According to PBEsol, the (0 1 0) surface of HfCoNiSi2 (space group C2/m) (5.5 Å film) has a surface energy γ of 2.65 J m-2.
At the PBEsol level, a (111) slab of NiSi2 (nickel disilicide) (about 9 Å thick) shows a length of lattice vector a of 3.818 Å, a nearest-neighbor distance averaged over all atoms of 2.311 Å and a thickness between the outermost atoms of 7.553 Å.
At the SevenNet-0 (machine-learned potential) level, a Pb atom occupying an Y lattice site in YSc2N3 (space group Pmmm) (1 in 4) shows a substitutional energy of 5.42 eV.
At the SevenNet-l3i5 (machine-learned potential) level, a neutral missing In atom (site 2 of 3) in ordered In0.5Al0.5As (space group P1) (24-atom cell, from the pure elements) shows a defect formation enthalpy ΔH_f of 1.89 eV.
At the PBE level, Mo2P2O (space group R-3m) shows a mean density of states in a window of roughly ±0.2 eV centred on E_F of 0.558 states/eV per atom.
According to RPBE, the (1 1 0) surface of TiCoCuAl (space group P4mm) (5.9 Å film) has a mean density of states in a window of roughly ±0.2 eV centred on E_F of 0.643 states/eV per atom.
At the LDA level, a two-dimensional crystal of SnMgO2 (space group Aem2) (2 layers) (remark: doubtful: the cell isn't fully relaxed) shows an ionization potential (IP) of 5.24 eV.
According to rev-vdW-DF2+U, a two-dimensional crystal of SnCuO2 (space group P4mm) (4 layers) (remark: doubtful) has a mean density of states in a window of roughly ±0.2 eV centred on E_F of 0.359 states/eV per atom.